First-principles data

With r²SCAN on HSE06 geometries, we obtain for B on Al's site next to Ca on Al's site in wurtzite AlN (P63mc) (charge 0, spin 1/2, about Cs symmetry, nucleus: N with 4 Al at 1.87 to 1.89 Å, 2.9 Å from the atom with the most spin, mean of 2 alike) a ¹⁴N nuclear quadrupole coupling constant of -0.27 MHz and a local spin population from Voronoi analysis of 0.048 electrons.